Calculated properties

Task: estimate the N12 result for Ru substituting for Fe in FeCo3 (P-3m1) (12.5% Ru).
Answer: density of states within about 0.4 eV of the Fermi level 1.288 states/eV per atom, spin polarisation near the Fermi level -18.66 %, net spin moment of the cell 31.98 μB and largest spin moment on one atom 1.522 μB

Task: estimate the OFR2 result for a neutral Hf-on-Fe antisite in Hf3Ru4Fe (P4/mmm) (32-atom cell).
Answer: density of states within about 0.4 eV of the Fermi level 0.338 states/eV per atom, spin polarisation near the Fermi level 4.34 %, net spin moment of the cell 13.13 μB and largest spin moment on one atom 3.240 μB

Q: What does HSE06 give for the point defect Ag_Zn in Cu1 Pt1 Sr1 Zn1 (R3m) (1 in 8)?
A: The density of states within about 0.4 eV of the Fermi level is 0.316 states/eV per atom.

Task: estimate the PBEsol result for Na substituting for Pt (site 1 of 2) in D024 TiPt3 (P63/mmc) (2.78% Na) (remark: doubtful: the average over energy may be far from the value at the Fermi level itself, and can even change the other way).
Answer: density of states within about 0.4 eV of the Fermi level 0.551 states/eV per atom